DFT results

- the gas-phase oxidative addition Mo(CH2CHCH2)Cp(CO) + H2O → MoH(CH2CHCH2)Cp(OH)(CO): ωB97X-D3(BJ) first reactant's Hirshfeld charge on molybdenum 0.43 e, O–H interatomic distance for the bond undergoing reaction in the second reactant 0.96 angstrom, Mayer bond order of the reacting O-H bond in the second reactant 1.00, q$_{Hirshfeld}$(O) in reactant 2 -0.33 e
- Zn–Sb pair (neutral atoms, isolated), lowest electronic state found: scalar-relativistic r2SCAN highest occupied molecular orbital energy at a separation of 0.3 Å -2.85 eV, highest occupied molecular orbital energy at a separation of 0.35 Å -3.11 eV, highest occupied molecular orbital energy at a separation of 0.4 Å -5.32 eV, highest occupied molecular orbital energy at a separation of 0.45 Å -1.67 eV, highest occupied molecular orbital energy at a separation of 0.5 Å -2.40 eV, highest occupied molecular orbital energy at a separation of 0.6 Å -2.35 eV
- gaseous tetrakis(diethylamido)titanium (Ti(NEt2)4), N atom (bonded to 2 C and Ti; one of 4 alike), isolated molecule: r2SCAN ΔSCF on r2SCAN+rVV10 geometries N 1s core ionization energy (vacuum-level reference, calibrated using one measured peak) 402.43 eV, XPS chemical shift of N 1s vs. N bonded to 3 H in NH$_{3}$(g) -3.09 eV, N 1s CLS in the initial-state approximation, relative to N bonded to 3 H in an isolated NH$_{3}$ molecule -0.47 eV, core-hole screening part of the N 1s CLS relative to N coordinated to 3 H in an isolated NH$_{3}$ molecule -2.62 eV
- methylated amorphous SiO2 (a model of SiOCH), with 2.8 Si-CH3 and 1.4 OH per nm², reaction O-[C3H9Si]* + Ru(EtCp)2 → O-Ru(EtCp)* + [C3H9Si]EtCp (Ru(EtCp)2 = bis(ethylcyclopentadienyl)ruthenium) at a full inhibitor layer of hexamethyldisilazane (bound by SiMe3(NHSiMe3) + H* → SiC3H9* + SiC3H11N; 0.7 per nm²), 1.45 nm² cell: r2SCAN+rVV10 (remark: not checked against measurements; from a constrained structure, not a true saddle; one patch of a glass that a learned potential made; the slab may have a lower form) transition-state level, with the zero of energy at the separated reactants 3.63 eV, activation barrier from the adsorbed state 4.35 eV
- rocksalt-structured MgO, (111) film at -2% biaxial strain, space group R-3m, pseudocubic axes a ≤ b ≤ c, single domain at 0 K and fixed strain: LDA (remark: not checked against measurements; r2SCAN+rVV10 misses the rise in permittivity seen in real (Be,Mg)O films) average static dielectric constant 8.63, static out-of-plane permittivity 8.65, total (electronic + ionic) dielectric constant along a 8.63, static ε$_{r}$ along b 8.63, c-axis static dielectric constant 8.63
- Lu$_{3}$BC$_{3}$ (#63), r2SCAN structure, axes a < b < c: r2SCAN + SOC a-axis ρ₀λ figure of merit in the constant-mean-free-path approximation 54.9 ×10⁻¹⁶ Ω m², ρ₀λ product along b (constant mean free path approximation) 54.5 ×10⁻¹⁶ Ω m², (ρ₀λ)_c, constant mean free path 53.5 ×10⁻¹⁶ Ω m², resistivity × mean free path (constant MFP, based on direction-averaged conductivity) 54.3 ×10⁻¹⁶ Ω m²
- Langmuir–Hinshelwood reaction between Mo(NH)Cl$_{4}$* and H* giving Mo(NH)Cl$_{3}$* and HCl* on Mo/N-terminated beta-Mo$_{2}$N(001): harmonic transition-state theory on RPBE//rev-vdW-DF2 (remark: the program warned about an electronic state; close to its periodic image, so may depend on the cell's size; only an estimate, as no saddle converged) log₁₀(k_−1/s⁻¹), reverse step, per site with θ = 1 for each reacting adsorbate, T = 300 °C -2.3
- SiCl$_{2}$ adsorbed on the (111) facet of CoSi$_{2}$ with Si as the terminating layer: RPBE//rev-vdW-DF2 (remark: the same calculation in rev-vdW-DF2 missed its lab check) ΔE$_{ads}$ (negative for stable adsorption) -1.60 eV, formation energy relative to HCl(g), SiH$_{4}$(g) and H$_{2}$(g) -1.68 eV
- Pt2CdZn (P4/mmm), r2SCAN structure: PBEsol ballistic conductance per unit area across the (001) plane 0.741 ×10¹⁵ S/m², ballistic conductance per unit area across the (100) plane 0.637 ×10¹⁵ S/m², ballistic conductance per unit area across the (110) plane 0.576 ×10¹⁵ S/m², ballistic conductance per unit area across the (101) plane 0.624 ×10¹⁵ S/m², ballistic conductance per unit area across the (111) plane 0.597 ×10¹⁵ S/m²
- bare TiN(100), surface Ti atom (bonded to H and 5 N; 0.1 Å above the adsorbate-free surface's top heavy atom) beside reacted HCl (split into Cl (on Ti) and H (on Ti)), coverage 0.86 per nm²: PBEsol ΔSCF on r2SCAN+rVV10 geometries (remark: its lab check passed, but had no case like this; its calibration, in a metal, may not carry over; other products may be lower) E$_{B}$(Ti 2p3/2) (E$_{F}$ = 0, calibrated to one experimental line) 454.89 eV
- C (carbon) (#227), nitrogen–hydrogen complex (N$_{\mathrm{C}}$–H$_{\mathrm{i}}$), charge 0, C3v symmetry, local vibrational mode: the 2nd highest of 2, a bend or wag of H across its bonds to C and N, 2-fold degenerate: r2SCAN mode kinetic energy fraction on the defect H 0.69, fraction of the mode's kinetic energy on a nearby C atom (largest contribution among 3 such atoms) 0.06, normalized kinetic energy distribution (KED) weight of the C atom contributing 2nd most to the mode out of 3 nearby 0.06, modal KE fraction (nearby C, 3rd highest value of 3) 0.06, kinetic energy fraction of the mode localized on a C neighbor at 1.04 Å from the defect H 0.04
- Ba-substituted perovskite SrTiO$_{3}$ (1 Ba on Sr sites per 4 formula units), (001) film at -1% biaxial strain, space group Cmm2, pseudocubic axes a ≤ b: LDA (remark: not checked against measurements; for one orientation of the dopants; omits the quantum motion that keeps real SrTiO3 non-polar; includes local shifts around the defects) average Ti polar off-centering along a 0.000 angstrom, mean polar off-centring of titanium along the b axis 0.000 angstrom, polar displacement parallel to c averaged over titanium sites 0.084 angstrom
- Ni$_{3}$Si (trinickel silicide) (#221), native silicon interstitial: PBEsol (remark: not checked against measurements; its lowest form is Si on Ni's site plus Ni interstitial) effective defect formation energy in the stoichiometric compound at 300 °C 4.24 eV, binding energy of the complex for Si on Ni's site and Ni interstitial (energy cost of separating the pair) 0.52 eV
- reaction Ir(C2H4)2(acac)* + O* → Ir(CH3C(O)CC(CH3)O)(C2H4)2* + OH* on Ir(211), acac: acetylacetonate: RPBE//rev-vdW-DF2 (remark: this method puts whole depositions too far uphill) reaction energy with each species adsorbed separately -1.14 eV
- amorphous 3:1:2 indium-gallium-zinc oxide, O atom (neighbours Ga at 1.82 Å (which has 4 O), Zn at 1.93 Å (4 O), Zn at 1.97 Å (4 O); 3.84 Å from the defect) at an O vacancy holding one H (charge -1; as H on metal; the missing O was bonded to 2 In and 1 Ga; nearest metals Ga at 1.8 Å, In at 2.2 Å, In at 2.4 Å, Ga at 3.4 Å and Zn at 3.5 Å): HSE06 on r2SCAN geometries (remark: such values missed their lab check; a learned potential made the glass; it may ionize in a larger cell; metals trap two of the electrons, and in HSE06 such forms are almost never as stable as charge +1) C_Q(¹⁷O) 5.27 MHz, quadrupolar asymmetry parameter η$_{Q}$ 0.58
- C$_{5}$H$_{8}$O$_{2}$(aq) ⇌ H⁺(aq) + C$_{5}$H$_{7}$O$_{2}$⁻(aq), ligand, in any protonation state: acetylacetonate: ωB97M-V/SMD//B3LYP-D4 with 12 explicit outer waters plus a DLPNO-CCSD(T) correction found without them (remark: the method's mean absolute error on like measurements is 1.0 log units) acid dissociation constant (pKa) at 25 °C 10.4